* a-SiC:H with 42 at.% H (modeled as Si₄₀C₄₄H₆₀), reaction Si-C + HCl → Si-Cl + H-C of one molecule with one Si-C bond, representative Si–C bond of 1.88 Å, attacked Si 4-coordinated by C, leaving C bonded to 2 H and 2 Si at 107°, 108° and 111° to the bond, transition state: r2SCAN+rVV10 (remark: the glass is a bond-switching model) Bader atomic charge Q of the attacked silicon centre 2.55 e, Bader effective charge of the departing C atom -0.77 e, Bader charge on the Cl atom of the molecule -0.70 e, Bader charge on the transferred H atom -0.02 e
* amorphous La2Si2O7, reaction Si-O + HCl → Si-Cl + H-O of one molecule with one Si-O bond, at one 1.6 Å bond picked for a low transition state, with the attacked Si bonded to 4 O, and the leaving O to 1 Si and 2 La at angles of 95° and 116° to the bond, before the molecule comes: r2SCAN+rVV10 (remark: a learned potential made the glass) Bader atomic charge Q of the attacked silicon centre 3.18 e, Bader effective charge of the departing O atom -1.52 e
* a-Na₂Si₂O₅, reaction Si-O + HF → Si-F + H-O of one molecule with one Si-O bond, at one 1.57 Å bond picked for a low transition state, with the attacked Si bonded to 4 O, and the leaving O to 1 Si and 3 Na at angles of 99°, 101° and 116° to the bond, in the product: r2SCAN+rVV10 (remark: a learned potential made the glass; other bonds change too; the molecule falls apart with no barrier; the attacked bond doesn't fully break) Bader atomic charge Q of the attacked silicon centre 3.28 e, Bader effective charge of the departing O atom -1.52 e, Bader charge on the F atom of the molecule -0.89 e, Bader charge on the transferred H atom 0.66 e
* a-Hf₂Si₂O₅N₂, reaction Si-O + H2 → Si-H + H-O of one molecule with one Si-O bond, at one 1.61 Å bond picked for a low transition state, with the attacked Si bonded to 3 O and 1 N, and the leaving O to 1 Si and 1 Hf at an angle of 97° to the bond, at the transition state: r2SCAN+rVV10 (remark: a learned potential made the glass; other bonds change too; the attacked bond doesn't fully break; a higher saddle may lie on the way) Bader atomic charge Q of the attacked silicon centre 3.18 e, Bader effective charge of the departing O atom -1.48 e, net atomic charge of the molecule's attacking H from Bader analysis -0.58 e, Bader charge on the transferred H atom 0.60 e
* amorphous SiOCN (hydrogen content 11 at.%, cell composition Si₄₀O₄₀N₁₈C₁₀H₁₄), reaction Si-C + H2S → Si-SH + H-C of one molecule with one Si-C bond, at one 1.88 Å bond picked as typical, with the attacked Si bonded to 2 O, 1 N and 1 C, and the leaving C to 2 H and 2 Si at angles of 106°, 106° and 129° to the bond, before the molecule comes: r2SCAN+rVV10 (remark: the glass is a bond-switching model) Bader atomic charge Q of the attacked silicon centre 3.11 e, Bader effective charge of the departing C atom -1.49 e
* hydrogenated amorphous silicon carbonitride (SiCN:H) with 21% H (modelled as Si46N32C26H28), reaction Si-C + H2 → Si-H + H-C of one molecule with one Si-C bond, at one 2.09 Å bond picked for a low transition state, with the attacked Si bonded to 2 N and 2 C, and the leaving C to 1 H and 3 Si at angles of 101°, 111° and 129° to the bond, at the transition state: r2SCAN+rVV10 (remark: the glass is a bond-switching model; other bonds change too) Bader atomic charge Q of the attacked silicon centre 2.89 e, Bader effective charge of the departing C atom -1.71 e, net atomic charge of the molecule's attacking H from Bader analysis -0.31 e, Bader charge on the transferred H atom 0.04 e
* a-SiOₓ (x = 1.75, Si₄₀O₇₀ model), reaction Si-O + HBr → Si-Br + H-O of one molecule with one Si-O bond, at one 1.63 Å bond picked as typical, with the attacked Si bonded to 3 O and 1 Si, and the leaving O to 2 Si at an angle of 147° to the bond, at the transition state: r2SCAN+rVV10 (remark: the glass is a bond-switching model; the attacked bond doesn't fully break; a higher saddle may lie on the way) Bader atomic charge Q of the attacked silicon centre 2.21 e, Bader effective charge of the departing O atom -1.54 e, Bader charge on the Br atom of the molecule -0.53 e, Bader charge on the transferred H atom 0.48 e